First-principles data

Crystal, Case, Functional, Remark, "300 °C reverse rate constant per site at unit coverages, log10(k/s⁻¹)"
the reaction Al(iPr-amd)I2* → Al(iPr-amd)I* + I* on Al/Co-terminated CoAl(110), "iPr-amd: N,N'-diisopropylacetamidinate", harmonic transition-state theory on rev-vdW-DF2, this method missed its lab check on barriers; a bond is so stretched that an adsorbate may be little more than its pieces; the program warned about an electronic state, 7.6